Ti<sub>3</sub>W<sub>5</sub> (No. 12), neutral tungsten vacancy (next to 2 Ti and 6 W), 24-atom simulation cell by r²SCAN -> density of electronic states g(E) within roughly 0.4 eV on either side of the Fermi level 0.970 states/eV per atom
Y<sub>2</sub>BiO<sub>2</sub> (No. 139), cadmium dopant on an yttrium site, dopant: Cd, 10% by HSEsol -> density of electronic states g(E) within roughly 0.4 eV on either side of the Fermi level 0.115 states/eV per atom
HfCo<sub>2</sub> (No. 227), iron dopant on a cobalt site, 1 in every 16 substituted by PBEsol -> density of electronic states g(E) within roughly 0.4 eV on either side of the Fermi level 1.283 states/eV per atom, spin polarization ratio near the Fermi energy -9.80 %, net spin magnetization integrated over the cell 3.88 μ_B, largest local spin magnetic moment μ<sub>spin</sub> 1.400 μ_B
Pd<sub>3</sub>NiSb<sub>8</sub> (No. 148), neutral antimony-on-palladium antisite, 24-atom simulation cell by r²SCAN -> density of electronic states g(E) within roughly 0.4 eV on either side of the Fermi level 0.370 states/eV per atom
Ag2ZnAlTe4 (C2) by r2SCAN+D4 -> density of electronic states g(E) within roughly 0.4 eV on either side of the Fermi level 0.508 states/eV per atom
V5BGe3 (P63/mcm), Ti substituting for V (8-fold site), 1 in 20 by PBEsol -> density of electronic states g(E) within roughly 0.4 eV on either side of the Fermi level 0.700 states/eV per atom
BaAg<sub>2</sub>InSe<sub>4</sub> (No. 121), neutral barium vacancy, 32-atom simulation cell by r2SCAN+SOC (remark: doubtful: the average over energy may be far from the value at the Fermi level itself, and can even change the other way) -> density of electronic states g(E) within roughly 0.4 eV on either side of the Fermi level 0.361 states/eV per atom
Ba<sub>2</sub>CaCu<sub>2</sub>ZnO<sub>6</sub> (No. 123) by HSE06 -> density of electronic states g(E) within roughly 0.4 eV on either side of the Fermi level 0.097 states/eV per atom
AgCu<sub>2</sub>SbSe<sub>4</sub> (No. 121) by LDA -> density of electronic states g(E) within roughly 0.4 eV on either side of the Fermi level 0.330 states/eV per atom
Ir<sub>5</sub>Sn<sub>7</sub> (No. 107) by vdW-DF -> density of electronic states g(E) within roughly 0.4 eV on either side of the Fermi level 0.396 states/eV per atom
SrCuGa2Al (I-4m2), Cd substituting for Ga, 1 in 10 by vdW-DF3-opt2 -> density of electronic states g(E) within roughly 0.4 eV on either side of the Fermi level 0.378 states/eV per atom
Mg<sub>3</sub>ZrAu<sub>2</sub> (No. 26) by PBEsol -> density of electronic states g(E) within roughly 0.4 eV on either side of the Fermi level 0.514 states/eV per atom
La<sub>2</sub>Cu<sub>3</sub>Ga<sub>6</sub> (No. 157), neutral copper-on-gallium antisite (3-fold site), 33-atom simulation cell by SOGGA -> density of electronic states g(E) within roughly 0.4 eV on either side of the Fermi level 0.536 states/eV per atom
TiTaO<sub>4</sub> (No. 13) by r²SCAN -> density of electronic states g(E) within roughly 0.4 eV on either side of the Fermi level 0.278 states/eV per atom, spin polarization ratio near the Fermi energy 93.99 %, largest local spin magnetic moment μ<sub>spin</sub> 0.710 μ_B
SnW<sub>2</sub>MoS<sub>8</sub> (No. 25), phosphorus dopant on a sulfur site (next to 1 Mo and 2 W), 1 in every 16 substituted by HSEsol -> density of electronic states g(E) within roughly 0.4 eV on either side of the Fermi level 0.198 states/eV per atom
ordered In<sub>0.5</sub>Al<sub>0.5</sub>P<sub>0.5</sub>Sb<sub>0.5</sub> (No. 11) by MS0 -> density of electronic states g(E) within roughly 0.4 eV on either side of the Fermi level 0.294 states/eV per atom